Simulation summary

Compound	Symmetry	Method	Remark	Result	observed
TiNi9Ge2	P4/mmm	the RPA on formation and cohesion (on r²SCAN's orbitals)	from hcp Ti	E<sub>f</sub> (RPA) -0.31 eV atom⁻¹	-
α-tantalum hemicarbide	No. 164	the RPA on formation and cohesion (on r²SCAN's orbitals)	-	E<sub>f</sub> (RPA) -0.70 eV atom⁻¹; E<sub>coh</sub> (RPA) 8.45 eV atom⁻¹	formation enthalpy = -48.5 kcal/mol (298 K); Ta2C (hexagonal): cohesive energy = 8.58 eV per atom (atomization energy from thermochemical data at 298 K)